* Ba$_{2}$Sr$_{2}$Sn$_{3}$Si$_{5}$ [Cm, monoclinic], ε$_{biax}$ = -2% in the (001) plane: MACE-MPA-0 (machine-learned potential) energy relative to the unstrained cell 8.808 meV/atom, mean in-plane stress, positive in tension -2.606 GPa
* Ba$_{2}$NaRuO$_{6}$ [Fm$\bar{3}$m, cubic]: DFT-PBE elastic constant C12 48.96 GPa, elastic constant C44 36.67 GPa, Poisson's ratio (Hill average) 0.284, longitudinal speed of sound in a polycrystal 4.895 km/s, transverse speed of sound in a polycrystal 2.688 km/s, elastic Debye temperature 366.4 K
* TiTaRu$_{4}$ [F$\bar{4}$3m, cubic]: DFT-PBE density of states within about 0.2 eV of the Fermi level 1.279 states/eV per atom
* CoPdSi$_{2}$ [P2$_{1}$, monoclinic], ε$_{biax}$ = -1.5% in the (001) plane: DFT-PBEsol volume 12.1 Å³/atom
* Mg$_{4}$HfSnSi$_{2}$N$_{8}$ [P1, triclinic]: PET-OMAD-S (machine-learned potential) formation energy -1.09 eV/atom
* Mg$_{4}$TeO$_{7}$ [F$\bar{4}$3m, cubic], ε$_{biax}$ = -1.2% in the (001) plane: DFT-PBEsol mean electron effective mass 0.29 m_e
* cubic K2SiF6 [Fm-3m]: DFT-PBE static dielectric constant 6.4
* Pd$_{2}$Ni$_{5}$ [R$\bar{3}$m, rhombohedral], treated as non-magnetic: DFT-PBEsol lattice constant a 2.579 Å, lattice constant c 42.75 Å, density 10.25 g/cm³, mean distance to the nearest neighbour 2.461 Å